Simulation summary

| Crystal | System | Method | Remark | ⁷¹Ga quadrupole coupling constant (C_Q) [MHz] | EFG asymmetry parameter η |
|---|---|---|---|---|---|
| melt-quenched amorphous InGaZnO₄ (quench rate 270 K/ps) | Ga atom (bonded to 5 O at 1.86 to 2.11 Å), no defects, quench #5 | r²SCAN | such values missed their lab check; a learned potential made the glass | 24.6 | 0.83 |